Simulation summary

[PET-OMAD-S (machine-learned potential)] Mg4RhAg (space group P4/mmm): shear modulus (VRH average) = 34.36 GPa, isotropic Young's modulus in the Voigt–Reuss–Hill (VRH) scheme = 87.00 GPa, elastic modulus C11 = 103.2 GPa, elastic modulus C12 = 57.83 GPa, elastic modulus C13 = 51.03 GPa, elastic modulus C33 = 61.38 GPa